formula & symmetry & system & functional & remark & result \\
\hline
CsNbI₃ & P6̄m2 & - & r2SCANh & - & r2SCANh band gap 2.20 eV; offset of the lowest direct bandgap above the fundamental bandgap with the r2SCANh hybrid functional 0.22 eV \\
NaTiSe2 & R-3m & - & r2SCAN+rVV10 & - & volume per atom 20.9 Å³/atom \\
SrAu2Sn2 & I4/mmm & - & r²SCAN & - & calculated density 9.33 g/cm^3; energy above the convex hull of competing phases 40 meV per atom; cohesive energy (E_coh) 3.58 eV/atom; N(EF) 0.33 per eV per atom \\
CsTmMo₂O₈ & Pccm & - & HSE & 4f levels left out & calculated bandgap 5.00 eV \\
TiNbN3 & R-3 & - & r²SCAN & - & ΔEf -1.23 eV/atom \\
Ti₅Mo₅Ge₂B₄ & Cm & - & GGA-PBE & - & ΔEf -0.63 eV/atom \\
Li₄AgCl₅ & I4/m & - & r²SCAN & - & volume per atom 18.0 Å³/atom \\
KCu₂TaSe₄ & Ama2 & - & r²SCAN & - & ΔEf -0.86 eV/atom \\
CuPt₅O₈ & P4̄m2 & - & GGA-PBEsol & - & ΔEf -0.52 eV/atom \\
MnNi₂ & Pnma & - & r²SCAN & - & ΔEf -0.18 eV/atom \\
TaCo₈ & I4/mmm & spin polarization neglected & r²SCAN & - & ΔEf 0.32 eV/atom \\
Pt3Au2Ga6Al4 & Immm & - & r²SCAN & - & magnetization M 0.00 μ_B/atom \\